When a (011)-oriented surface of Ta2CoB2 (space group #71) is calculated with r2SCAN, the surface energy per unit area is 3.46 J/m2.

We ran r2SCAN+rVV10 on a (10-11)-oriented surface of CaAuBi (space group #194) (remark: perhaps lowered by a distortion) and found that its surface energy per unit area is 0.58 J/m2.

When RbTlGe2Te3 (space group #198) is calculated with r2SCANh, the calculated band gap is 1.96 eV.

We ran r2SCAN on a (113)-oriented surface of ZrRh4Ir (space group #123) and found that its work function φ is 4.72 eV.

When Zr2AgB3 (space group P-3m1) is calculated with r2SCAN, the mass density is 7.04 g/cm³, the decomposition energy (negative if stable) is 44 meV per atom, the E_coh per atom is 6.24 eV/atom and the DOS at EF is 0.26 per eV per atom.

We ran r2SCAN on BaMgGe (space group #129) and found that its elastic shear modulus is 25 GPa and its Young's modulus of elasticity is 60 GPa.

When Y2Mn2Te5 (space group #166) is calculated with r2SCAN+rVV10, the V/N is 32.6 Å³/atom.

When Ta3Nb3Ir22 (space group #146) is calculated with r2SCAN, the mass density is 20.30 g/cm³, the decomposition energy (negative if stable) is 45 meV per atom, the E_coh per atom is 7.71 eV/atom and the DOS at EF is 0.60 per eV per atom.